Computed values

PET-OMat-S (machine-learned potential) run on TiPtAl2 [Fm-3m, No. 225], keeping the TiNiAl2 lattice finished: polycrystalline P-wave velocity = 5.516 km/s, shear sound speed (polycrystalline) = 2.602 km/s, Θ_D (elastic) = 360.5 K